tetragonal YRhC in P42/mmc / PBEsol / C33: 169.3 GPa / C44: 43.41 GPa / Voigt-Reuss-Hill Poisson ratio ν_VRH: 0.315 / vL (polycrystal): 5.766 km/s / polycrystalline shear wave velocity: 2.999 km/s / Debye temperature ΘD from the average sound velocity: 396.6 K
tetragonal Fe5Ge3 in I4/mcm / PBEsol / cell volume per atom: 12.0 Å^3/atom
CaH2S2 in P-3m1, on the lattice of SrH2S2 / HSE06 / calculated band gap Eg: 4.70 eV
orthorhombic Sc4CSeS2 in Cccm / PET-OMAD-S (machine-learned potential) / modulus of rigidity (Hill average): 67.49 GPa / E_Hill: 166.8 GPa / largest normal-mode wavenumber at the simulation cell's Brillouin-zone center: 530.1 cm⁻¹ / relative energy E_rel (reference: I4/mmm ordering): 11.89 meV atom⁻¹ / Voigt-Reuss-Hill Poisson ratio ν_VRH: 0.236 / vL (polycrystal): 6.850 km/s
orthorhombic Nb6MoMn in Cmmm / r²SCAN / calculated band gap Eg: 0.00 eV
trigonal MgPd3Cu2 in P-3m1 / PET-OMAD-S (machine-learned potential) / cell volume per atom: 13.7 Å^3/atom
tetragonal Sr2CuWO6 in I4/m, biaxially strained by +1.5% in the (100) plane / TPSS / density of electronic states g(E) within roughly 0.2 eV on either side of the Fermi level: 0.299 states/eV per atom
orthorhombic LaIrPb2 in Cmcm / optB86b-vdW (remark: doubtful: it includes the strain energy of another functional's geometry) / enthalpy of formation: -0.28 eV/atom
tetragonal WRhPd6 in P4/mmm / HSE06 / density of electronic states g(E) within roughly 0.4 eV on either side of the Fermi level: 0.618 states/eV per atom
Ca2NiAu3Ga4 in P-4m2, +3.6% biaxial strain in the (100) plane, other dimensions held / PBEsol / calculated band gap Eg: 0.00 eV
rhombohedral Hg4ZnSe2Te3 in R3m / GAM / enthalpy of formation: -0.09 eV/atom
Bi2Si2O7 in C2/m, +1% biaxial strain in the (001) plane / HSE06 / electron effective mass m*: 0.76 m_0